First-principles data

r²SCAN+rVV10 run on CsLi2Cl3 [Pbcn] finished: electric field gradient Vzz at Cs = -1.60 ×10²¹ V/m², quadrupole asymmetry parameter for cesium = 0.60, absolute value of eQV_zz/h at the cesium nucleus = 0.133 MHz, maximum cesium nuclear quadrupole resonance (NQR) frequency = 0.027 MHz, electric field gradient Vzz at Li = 0.05 ×10²¹ V/m², quadrupole asymmetry parameter for lithium = 0.24
r2SCAN meta-GGA run on tetragonal HfRhPtIn [I-4m2] finished: 450 nm reflectance = 47 %, 550 nm reflectance = 56 %, 633 nm reflectance = 53 %, 650 nm reflectance = 53 %
r²SCAN+rVV10 shifted to the HSE06 gap run on orthorhombic Na2PtTe2 [Cmc21] finished: calculated offset of the absorption onset above the band gap = 0.64 eV, optical absorption edge at 10 μm⁻¹ (direct transitions only) = 2.25 eV, α_dir(589 nm) = 2.9 per μm, ideal solar conversion efficiency of a 0.5 micron thick PV cell without phonon-assisted absorption = 13.3 %
r²SCAN+rVV10 run on chalcopyrite LiAlTe2 finished: G = 14.3 GPa, tensile modulus = 37.3 GPa, Poisson ratio = 0.30, theoretical density = 4.05 g cm⁻³, bulk modulus = 31.8 GPa, universal elastic anisotropy index = 1.1
r²SCAN+rVV10 run on triclinic C7H5NO5 [P-1] finished: C44 = 21.1 GPa, C55 = 12.9 GPa, C66 = 16.0 GPa, C14 = -2.1 GPa, C15 = 5.9 GPa, C16 = -7.9 GPa
r²SCAN+rVV10 run on monoclinic C13H15NO6 [P21] finished: avg. Bader charge (C) = 0.21 e, avg. Bader charge (H) = 0.18 e, avg. Bader charge (O) = -0.98 e, avg. Bader charge (N) = 0.42 e
r2SCAN meta-GGA run on hexagonal Zr6CuSb2 [P-62m] finished: n(Zr 4d) per atom summed over filled states = 3.2, mean energy of the filled zirconium 4d states measured from the Fermi level = -1.55 eV, n(Cu 3d) per atom summed over filled states = 9.5, mean energy of the filled copper 3d states measured from the Fermi level = -3.69 eV, n(Sb 5s) per atom summed over filled states = 1.5, mean energy of the filled antimony 5s states measured from the Fermi level = -10.16 eV
r²SCAN+rVV10 run on C14H18N4O2 [P-1] finished: energy separation ΔE to the next valence band = 0.02 eV